Zn2MnFe3O8 in C2/m | r2SCAN+U | formation energy -1.8 eV/atom
KLa2SbTe2 in P-3m1 | HSE06 hybrid DFT | theoretical least direct gap 1.67 eV | theoretical band gap with spin-orbit coupling 0.78 eV